DFT results

When a palladium dopant on a gold site (10-fold site) in Au2CuSn (R3m) (substituted fraction x = 1/16) is calculated with r²SCAN, the substitution energy is -0.5 eV.